DFT results

- clean (111) surface of rhodium, surface Rh atom (bonded to 9 Rh, and to O of the adsorbate; 0.1 Å above the adsorbate-free surface's top heavy atom) beside reacted HCOOH (split into CHO2 (on Rh) and H (on Rh)), surface coverage 1.01 nm⁻²: RPBE ΔSCF on r2SCAN+rVV10 geometries (remark: other products may be lower) binding energy of the Rh 3d5/2 photoemission line (zero at the Fermi level, calibrated using one measured line) 307.04 eV, Rh 3d5/2 chemical shift referenced to the substrate's own Rh 3d5/2 line -0.18 eV